fluorinated monoclinic HfO2(-111) surface (18.3 F/nm²), surface Hf atom (bonded to 3 O and 4 F, and to F of the adsorbate; 2.2 Å below the adsorbate-free surface's top heavy atom) beside intact adsorbed hexafluorobutadiene, at a coverage of 0.76/nm² by r2SCAN ΔSCF on r2SCAN+rVV10 geometries (remark: its lab check passed, but had no case like this; the surface is metastable, as it has a lower form; less sure, as electrons probably drifted into a level that the hole pulls down; less sure for a transition metal in a compound) => Hf 4f7/2 binding energy shift relative to the substrate peak 1.00 eV, final-state relaxation term in BE(Hf 4f7/2) − BE(substrate Hf 4f7/2) 0.23 eV
Ru(0001) surface with a 1/4 ML p(2×2) oxygen adlayer in hcp hollow sites, Hf atom (bonded to 4 N, and to O of the surface) of intact adsorbed Hf(NEt2)4, at a coverage of 0.57/nm² by PBEsol ΔSCF on r2SCAN+rVV10 geometries (remark: not checked against measurements; less sure for a transition metal in a compound) => core-level Hf 4f7/2 binding-energy shift (relative to Hf bonded to 4 N in gaseous Hf(NEt2)4, after adding the adsorbate-free surface's work function) 0.50 eV